Computed values

crystal; symmetry; system; functional; remark; result
Fe2CoSn; F-43m, no. 216; -; r²SCAN; -; "N(E) within ~0.2 eV of EF 0.819 states/eV per atom; ⟨vF⟩ 3.205 10⁵ m/s; electron spin polarization in an energy window around EF -57.90 %; maximum site-projected spin moment 2.950 μB"
CaAg2; Imma, no. 74; +3% equibiaxial strain in (010); GGA-PBEsol; -; "N(E) within ~0.2 eV of EF 0.363 states/eV per atom; total energy per atom referenced to zero strain 14.43 meV/atom; average in-plane stress (tensile positive) 3.374 GPa"
Sc3Ru3BP2; P-62m, no. 189; -; HSE; -; N(E) within ~0.2 eV of EF 0.147 states/eV per atom
PdPtBr6; R-3, no. 148; same cell size and shape as NiPtBr6; GGA-PBEsol; doubtful: a missing or small moment may come from starting with too little spin, or none; N(E) within ~0.2 eV of EF 0.716 states/eV per atom
LaNiGe; P-6m2, no. 187; -; HSE; -; "N(E) within ~0.2 eV of EF 0.592 states/eV per atom; ⟨vF⟩ 4.558 10⁵ m/s"
GaAg3; P-6m2; -; r²SCAN; -; "N(E) within ~0.2 eV of EF 0.218 states/eV per atom; ħω_p (directional average) 7.413 eV; unscreened plasma energy in the basal plane 7.284 eV; bare c-axis plasma frequency ωp,c 7.664 eV; direction-averaged resistivity scaling figure of merit (ρ0λ) 11.45 10⁻¹⁶ Ω m²; basal-plane ρλ 11.11 10⁻¹⁶ Ω m²"
SrAlN; P4/nmm, no. 129; -; r²SCAN; -; N(E) within ~0.2 eV of EF 0.173 states/eV per atom
HfTi2Zn; P4/mmm; -; HSE; -; "N(E) within ~0.2 eV of EF 0.776 states/eV per atom; ⟨vF⟩ 2.875 10⁵ m/s; Voigt–Reuss–Hill shear modulus 64.45 GPa; modulus of elasticity (Hill average) 162.9 GPa; Poisson's ratio (Voigt–Reuss–Hill average) 0.264; vL (polycrystal) 5.041 km/s"
ordered Ti0.5Zr0.5B; Amm2, no. 38; -; LDA; -; "N(E) within ~0.2 eV of EF 0.729 states/eV per atom; ⟨vF⟩ 3.061 10⁵ m/s"
Cu2AgSn2; P-3m1; -; optB88-vdW; doubtful; N(E) within ~0.2 eV of EF 0.375 states/eV per atom
Co2NiAl3; C2/m; -4.5% biaxial strain in the (001) plane; BEEF-vdW; -; "N(E) within ~0.2 eV of EF 0.497 states/eV per atom; total energy per atom referenced to zero strain 42.15 meV/atom; average in-plane stress (tensile positive) -12.58 GPa"
SrMgZrPt2; I-4m2; -; HSE12s; -; N(E) within ~0.2 eV of EF 0.622 states/eV per atom
LaSi2Al2; I4/mmm, no. 139; same cell size and shape as LaGa2Al2; LDA; -; N(E) within ~0.2 eV of EF 0.546 states/eV per atom
RhCu5; Cmmm, no. 65; shear strain of +3.6% between the [100] and [001] directions; r²SCAN; -; "N(E) within ~0.2 eV of EF 0.437 states/eV per atom; total energy per atom referenced to zero strain 4.290 meV/atom; shear stress component 3.119 GPa"
white tin (Sn); -; +1.5% [110] uniaxial strain; r²SCAN-L; -; "N(E) within ~0.2 eV of EF 0.477 states/eV per atom; ⟨vF⟩ 12.49 10⁵ m/s"
MgZrIrCo; F-43m, no. 216; -; MS2; -; "N(E) within ~0.2 eV of EF 0.225 states/eV per atom; ⟨vF⟩ 2.990 10⁵ m/s"